DFT results

An O atom (bonded to C, and to 2 Hf of the surface) of intact adsorbed Cr(CO)6 on hydroxylated (-111) surface of monoclinic HfO2 with 2.3 terminal and 2.3 bridging OH groups per nm² (coverage = 0.76/nm2) was studied in r2SCAN+rVV10 (remark: a bond of the surface opens), where its interatomic distance between bonded O and C atoms equals 1.32 Å, its minimum O–Hf bond distance to the substrate equals 2.11 Å, its maximum bond length r_max(O–Hf_surf) equals 2.29 Å and its vertical offset Δz from the highest non-H atom of the pre-adsorption surface equals -0.7 Å. Within HSE06-D3(BJ)//r2SCAN+rVV10, a neutral Sc atom on Al's site in clean AlN(000-1)-(2×2) with Al adatoms (1.00 nm² simulation cell) (remark: r2SCAN+rVV10 missed its lab check) is found to have a segregation energy, sixth layer → adatom position, negative if favourable of -1.72 eV, a 6th-to-2nd-layer segregation energy, negative when segregation is favoured of -1.40 eV and an E_seg, 6th → 4th layer (negative if favorable) of 0.01 eV. Within HSE, Pt on Al's site in alpha-Al2O3 (R-3c) (net spin 1 μB at charge -4 and 0 μB at charge -5) (remark: it has rearranged away from the named sites; one charge is never the lowest (negative U); the same atoms are lower as another defect; an unsure charge correction; such energies were too low in their lab check) is found to have a vertical photoionization energy for electron emission from charge state -5 of 3.30 eV and a photon energy of vertical emission on hole capture at charge -5, if radiative of 4.81 eV. Within r2SCAN+rVV10, the etch step Cl(g) → Cl (on its neighbour Si), with none of the surface's bonds parted (the first reaction of Cl• near the Si-Si back bond of (*O)(*Si)(*SiCl)SiCl; O inserted in one of its back bonds) on Si(100)-(2×1), with one Cl on each dimer atom (1.18 nm² cell) (remark: a structure isn't fully relaxed; its electronic state is in doubt) is found to have a bond length of the newly formed Si–Cl bond in the product state of 2.22 Å. Tin substituting for zirconium (SnZr) in monoclinic ZrO2 (direction-averaged, at a neutral defect density of 1e20 cm^-3) was studied in HSE06 (partly with r2SCAN force constants) + T-matrix and Boltzmann transport (remark: the same calculation in r2SCAN missed its lab check; the host's anharmonic force constants fit less well than usual), where its lattice thermal conductivity suppression (1 − κ_L/κ_L,0) at 300 K equals 9.8 % and its additional thermal resistivity at 300 K equals 10 m K/kW. Within ωB97X-D3(BJ), gaseous Mg(EtCp)(NH2) (name: amido(ethylcyclopentadienyl)magnesium) is found to have a Hirshfeld partial charge on magnesium of 0.56 e, a Hirshfeld partial charge on the C5H4Et ligand of -0.19 e and a stockholder (Hirshfeld) charge on the amido ligand of -0.36 e. Within r²SCAN, an extra Ta atom in amorphous Ta4N5 (relaxed from the largest voids, mean over sites) (remark: this method missed its lab check; a learned potential made the glass; the glass settled further at some sites; an estimate, as the glass settled further at some sites; single hops understate the barrier to diffusion) is found to have a solution energy at the transition state of the lowest-barrier hop (bulk Ta reference) of 1.76 eV. An O atom (bonded to 1 In and 2 Ga; 2.63 Å from the defect) at interstitial H (charge -1; as H on metal; nearest metals In at 1.8 Å, In at 2.0 Å, Ga at 2.8 Å, Ga at 2.8 Å and In at 3.2 Å) in amorphous indium-gallium oxide (1:5 In:Ga) was studied in r²SCAN (remark: such values missed their lab check; a learned potential made the glass; usually not the lowest form at this charge; includes a lasting rearrangement of the glass), where its NQCC C_Q for ¹⁷O equals 5.65 MHz and its EFG tensor asymmetry equals 0.52. Within LAK ΔSCF on r2SCAN geometries, an O atom (bonded to 1 Hf at 2.06 Å and 3 W at 2.08 to 2.19 Å; 2.9 Å from the defect's centre; 1.3 Å outside the electrode's outer plane) at C on O's site (1.5 Å outside the electrode's outer plane) in a stack of monoclinic HfO2(010) between W(110) electrodes with 5.6 more O per nm² (remark: atoms' shifts narrowly missed their lab check; one small model of the interface; the shift's zero is unsure by a few tenths of an eV) is found to have an O 1s XPS chemical shift relative to the average binding energy 3–5.5 Å from the metal electrode in defect-free monoclinic HfO2(010) of 0.36 eV. Within harmonic transition-state theory on RPBE//rev-vdW-DF2, CH3CH2CH2CH3(ads) → CH3CH2CH2CH2(ads) + H(ads) on Al/Cu-terminated θ-CuAl2(101) is found to have a common logarithm of the rate constant of the back reaction in s⁻¹ per site, at 300 °C and unit coverages of 0.1 and a log₁₀ of the surface reaction probability per collision from the gas phase at 300 °C of -20.9. An ordered monolayer of the alcohol C10H5F17O (R-OH → RO* + ½ H2, R = 1H,1H,2H,2H-perfluorodecyl) on bare Pt(111) surface was studied in rev-vdW-DF2 (remark: not checked against measurements; a small difference, which magnifies errors), where its ΔE per added molecule (2.50 → 3.00 molecules/nm², ΔE < 0 favorable) equals 0.1 eV and its ΔE per added molecule (3.00 → 3.75 molecules/nm², ΔE < 0 favorable) equals -0.2 eV. Within HSE06 ΔSCF, an O atom (bonded to 1 Zn at 1.98 Å and 3 In at 2.14 to 2.36 Å; 4.6 Å from the defect's centre; 2.5 Å into the amorphous In3GaZn2O8 from the interface) at an O vacancy (charge +2; 5.2 Å into the amorphous In3GaZn2O8 from the interface) in a stack of a-Al2O3/a-In3GaZn2O8 stack (remark: atoms' shifts narrowly missed their lab check; one small model of the interface; includes a wider rearrangement of the stack) is found to have a ΔE_B(O 1s) referenced to the average line position inside the a-In3GaZn2O8 layer without the defect of 0.38 eV.